At the r²SCAN level, InGaSeTe [Fmmm, #69] (+2.25% (001) biaxial strain) shows an E_strained − E_unstrained of 4.835 meV/atom and a mean in-plane stress σ∥ (positive = tensile) of 1.206 GPa.

According to SevenNet-l3i5+D3(BJ) (machine-learned potential), 3R-tungsten disulfide [R3m, #160] (+1% (10-10) biaxial strain) has an E_strained − E_unstrained of 1.264 meV/atom and a mean in-plane stress σ∥ (positive = tensile) of 1.152 GPa.

At the GGA-PBEsol level, ordered Mg0.6Zn0.4S [Immm, #71] (-3% uniaxial strain parallel to [010]) shows an E_strained − E_unstrained of 7.143 meV/atom and a uniaxial normal stress (compression negative) of -4.671 GPa.

At the GGA-PBE level, cubic silicon nitride (-1% (001) biaxial strain) shows an E_strained − E_unstrained of 3.157 meV/atom and a mean in-plane stress σ∥ (positive = tensile) of -5.926 GPa.

According to GGA-PBEsol, ordered Mg0.4Zn0.6O [Imm2, #44] (+1.2% (010) biaxial strain) has an E_strained − E_unstrained of 2.245 meV/atom and a mean in-plane stress σ∥ (positive = tensile) of 2.679 GPa.

According to CHGNet 0.3.0 (machine-learned potential), AlCu [R-3m] (+0.5% biaxial strain in the (10-10) plane) has an E_strained − E_unstrained of 0.346 meV/atom and a mean in-plane stress σ∥ (positive = tensile) of 0.743 GPa.

According to MACE-MPA-0 (machine-learned potential), Ti3TaCo12 [R-3m] (+2.4% biaxial strain in the (0001) plane) has an E_strained − E_unstrained of 16.80 meV/atom and a mean in-plane stress σ∥ (positive = tensile) of 9.058 GPa.

According to SCAN, cubic indium nitride (+2% uniaxial strain parallel to [111]) has an E_strained − E_unstrained of 3.873 meV/atom and a uniaxial normal stress (compression negative) of 4.109 GPa.